Calculated properties

BiSb$_{3}$Te$_{6}$, free-standing 2D crystal
functional: PBE0@PBE
ionization potential: 5.67 eV

InS, free-standing 2D crystal, on the lattice of InSe
functional: PBE
ionization potential: 6.11 eV

ZrSn2PtSe8, sheet, +1.5% biaxial strain in its plane
functional: PBEsol
ionization potential: 5.86 eV

MoSeTe, free-standing 2D crystal, +1.5% biaxial strain in its plane
functional: HSE06
remark: doubtful
ionization potential: 5.97 eV

ZrSSe, free-standing 2D crystal, +2% biaxial strain in its plane
functional: LDA
remark: doubtful
ionization potential: 5.90 eV

As$_{4}$P$_{3}$Br$_{3}$, free-standing 2D crystal, +2.4% uniaxial strain along a shortest lattice vector, other dimensions held
functional: PBEsol
remark: doubtful
ionization potential: 5.41 eV

PdTe$_{2}$, free-standing 2D crystal, +1% biaxial strain in its plane
functional: HSE06@PBE
ionization potential: 5.70 eV

GeSb2Te4, sheet
functional: r2SCAN
remark: doubtful
ionization potential: 5.16 eV

Bi3SbTe6, sheet, +1.5% biaxial strain in its plane
functional: PBEsol
ionization potential: 5.32 eV

TiSSe, free-standing 2D crystal, on the lattice of SnSSe
functional: PBE
remark: doubtful
ionization potential: 5.70 eV

PbZrBr6, sheet
functional: PBEsol
ionization potential: 6.93 eV

Mo$_{2}$S$_{3}$Se, free-standing 2D crystal
functional: HSEsol
remark: doubtful
ionization potential: 5.99 eV